First-principles data

When SrN3F (P21/m) is calculated with r2SCAN (remark: doubtful), the hole mass (harmonic mean over directions) is 2.293 m_e.

When ZnSiN2 (R-3m) (+0.8% uniaxial strain along [0001]) is calculated with PBEsol, the hole mass (harmonic mean over directions) is 0.665 m_e, the energy relative to the unstrained cell is 0.754 meV/atom and the uniaxial stress, positive in tension is 3.707 GPa.